Simulation summary

## ordered SnTe$_{0.25}$Se$_{0.75}$ in Pm$\bar{3}$m
SevenNet-l3i5 (machine-learned potential) results
remark: doubtful: the cell and its end members may not have kept one structure
enthalpy of mixing ΔH$_{mix}$ from the Fm$\bar{3}$m end members SnTe and SnSe: 19.24 meV per atom